β-phase Si$_3$N$_4$ (0001) surface functionalized with NH$_2$ at 6.0 groups/nm² and NH at 6.0 groups/nm², etch step (*N)2(*NH)Ti(NH2) + HF(g) + H2O(g) → (*N)2(*NH)TiF + H2O(g) + NH3(g) (HF replacing NH2, with H2O as the proton's relay; Ti in place of the reacting Si atom), in-plane cell area of 1.50 nm² by rev-vdW-DF2//r2SCAN+rVV10 (remark: not checked against measurements; a proton is already shared or passed in the adsorbed state) => co-adsorption energy of the two reactant molecules (negative if bound) -1.72 eV
(OH + H)/Si$_{0.5}$Ge$_{0.5}$(100) (one Si–OH and one Ge–H per dimer, alternate sides of the row), etch step (*Ge)2(*GeH)Si(OH) + HF(g) + H2O(g) → (*Ge)(*GeH)SiF(OH) + *GeH + H2O(g) (HF breaking the Si-Ge back bond, with H2O as the proton's relay), site: Si, initial bonds: O 1.66 Å, Ge 2.39 Å, Ge 2.39 Å, Ge 2.46 Å, bond broken: 2.39 Å, cell area: 1.22 nm² by HSE06-D3(BJ)//r2SCAN+rVV10 with a ωB97M-V cluster correction (remark: not checked against measurements; one random arrangement of the alloy) => co-adsorption energy of the two reactant molecules (negative if bound) -1.14 eV, relative energy of the separated products (separated reactants = 0) -0.68 eV, reaction energy from separated reactants to adsorbed products -1.24 eV
methyl-capped low-cristobalite SiO$_2$(101) with 2.4 trimethylsiloxyl groups and 2.4 OH per nm², etch step (*O)Si(CH3)3 + HF(g) + NH3(g) → *OH + NH3(g) + SiF(CH3)3(g) (HF breaking the last Si-O back bond, with NH3 as the proton's relay), cell area 1.63 nm² by RPBE//r2SCAN+rVV10 (remark: not checked against measurements; a proton is already shared or passed in the adsorbed state) => co-adsorption energy of both molecules before reaction (negative if bound) -0.52 eV